Calculated properties

## intermetallic Au4Cu5Zn (No. 12), (010) face, 5.8 Å thick layer
r2SCAN results
mean distance to the nearest neighbour: 2.614 Å
distance between the film's outermost nuclei: 4.011 Å
shortest distance between two atoms: 2.556 Å

## ZrNbO4 (C2/m), (001) surface, 12.8 Å film
r2SCAN results
mean distance to the nearest neighbour: 1.948 Å
distance between the film's outermost nuclei: 11.01 Å
shortest distance between two atoms: 1.826 Å

## MnVSb2O8 (No. 65), (100) face, 9.7 Å thick layer
r2SCAN results
mean distance to the nearest neighbour: 1.898 Å
distance between the film's outermost nuclei: 8.693 Å
shortest distance between two atoms: 1.683 Å

## scheelite-type CaMoO4, (001) face, 8.5 Å thick layer
r2SCAN results
mean distance to the nearest neighbour: 1.877 Å
distance between the film's outermost nuclei: 7.548 Å
shortest distance between two atoms: 1.753 Å

## VPt2S3Se3 (Cm), sheet, 1 layer
r²SCAN+D3(BJ) results
mean distance to the nearest neighbour: 2.389 Å
height between the outermost atoms: 3.102 Å
lattice constant a: 3.540 Å
lattice constant b: 17.88 Å

## cobalt selenide (CoSe2), (100) thin film, thickness ≈ 9 Å, S substituted for the outermost Se
PBEsol results
mean distance to the nearest neighbour: 2.252 Å
height between the outermost atoms: 7.109 Å
distance from a replaced site to the nearest atom of the rest of the film: 2.178 Å

## rubidium platinum arsenide (Rb4PtAs2) (No. 166), (11-20) face, 8.7 Å thick layer
r2SCAN results
mean distance to the nearest neighbour: 2.948 Å
distance between the film's outermost nuclei: 5.798 Å
shortest distance between two atoms: 2.327 Å

## intermetallic Sc2Rh3Ga (No. 164), (10-10) face, 3.8 Å thick layer
r2SCAN results
mean distance to the nearest neighbour: 2.527 Å
distance between the film's outermost nuclei: 2.912 Å
shortest distance between two atoms: 2.447 Å